Compound & Space group & Theory & Volume [Å³ per atom] \\
\hline
tetragonal sodium tetrahydroborate & P4_2/nmc, tetragonal & revPBE+D3 & 8.6 \\